Computed values

atomic Cl adsorbed on α-cristobalite SiO2(101) with 4.9 F per nm² (0.61 adsorbates per nm²) was studied in rev-vdW-DF2//r²SCAN+rVV10 (remark: not checked against measurements), where its adsorption energy (negative if bound) equals -0.21 eV and its adsorption energy (against half a free Cl2 molecule) equals 1.20 eV.